4H-SiC, substitutional Ag on the C site (Ag_C), 4H polytype, hexagonal (h) C site, charge +3 / r²SCAN + T-matrix (remark: not checked against measurements; the defect's scattering is probably a little low; a charged defect's resonance can depend on the cell's size) / ν_res, lowest resonant scattering frequency of phonons, sharp or broad, from phase shifts: 1.8 THz
ZnInGaO₄ [R3m], substitutional Sb on the Ga site (Sb_Ga), ordered model, charge +2 / HSE06 (partly with r²SCAN force constants) + T-matrix (remark: not checked against measurements; the defect's scattering is probably a little low; a charged defect's resonance can depend on the cell's size; the real, disordered material conducts heat much less well) / ν_res, lowest resonant scattering frequency of phonons, sharp or broad, from phase shifts: 4.1 THz
Si, substitutional Pt (Pt_Si), neutral / r²SCAN + T-matrix (remark: not checked against measurements; rough, as its electronic state depends on the k-points; rough, as an atom is too loosely held to be harmonic) / ν_res, lowest resonant scattering frequency of phonons, sharp or broad, from phase shifts: 0.74 THz
wurtzite AlN [P63mc], interstitial Fe, charge +3, 1 unpaired electron / HSE06 (partly with r²SCAN force constants) + T-matrix (remark: not checked against measurements; the defect's scattering is probably a little low; a charged defect's resonance can depend on the cell's size; leaves out scattering by the defect's spin or reorientation) / ν_res, lowest resonant scattering frequency of phonons, sharp or broad, from phase shifts: 5.7 THz